First-principles data

At the DFT (PBEsol) level, the (001) facet of α-Sr₂CrO₄ (6.3 Å film) shows a density of states within about 0.2 eV of the Fermi level of 0.421 states/eV per atom, a spin polarisation near the Fermi level of 91.96 % and a largest spin moment on one atom of 1.470 μB.